[PBEsol] TiNiAg (110) in I4mm, No. 107, t_film = 8.9 Å: work function = 4.53 eV
[rev-vdW-DF2] α-TiCl3 in R-3, sheet, 1 layer: work function = 5.36 eV
[optB88-vdW] Zr2WVC4, (11-20) film, about 8 Å thick, with Ta for the outermost Zr (remark: doubtful: the cells may differ in a second way, such as a distortion that only some of them made, so their differences needn't come from the stated change): work function = 4.42 eV
[HSEsol] Ca5PdAu4, (110) film, about 8 Å thick, with Li for the outermost Au: work function = 3.22 eV
[HSEsol] Mg5Zn4 (100) in I4/mmm, No. 139, t_film = 17.5 Å: work function = 3.64 eV
[r2SCAN] Ti4Pd4Zn (001) in I4/mmm, No. 139, t_film = 5.7 Å: work function = 4.02 eV
[WC] Zr2TaGe2 (100) in P4/mbm, No. 127, t_film = 3.5 Å: work function = 3.97 eV
[HISS] Rh2CoAl3 (101) in P4/mmm, No. 123, t_film = 11.1 Å (remark: doubtful): work function = 3.94 eV
[vdW-DF-C09] Zr3Zn4In2 (010) in C2/m, No. 12, t_film = 8.8 Å: work function = 4.06 eV
[HSE06] HfNb2Mo8 (110) in C2/m, No. 12, t_film = 9.3 Å: work function = 3.64 eV
[LDA] CoGaGe (110) in F-43m, No. 216, t_film = 9.8 Å: work function = 4.75 eV
[HSE12] Y2PdGe (010) in Amm2, No. 38, t_film = 11.6 Å: work function = 3.30 eV
[r2SCAN+SOC] Sc3Zn2Ga in P4/mmm, (110) surface, 9.3 Å film: work function = 3.98 eV
[r2SCAN+rVV10] ScTeSe4 in C2/m, No. 12, two-dimensional crystal, layer count 3 (remark: doubtful: the cells may differ in a second way, such as a distortion that only some of them made, so their differences needn't come from the stated change): work function = 5.99 eV
[PBEsol] Zr2RuPd (110) in P4/mmm, No. 123, t_film = 9.1 Å: work function = 4.04 eV
[PBEsol] Zr2Al3 (110) in P4/m, No. 83, t_film = 9.4 Å: work function = 3.71 eV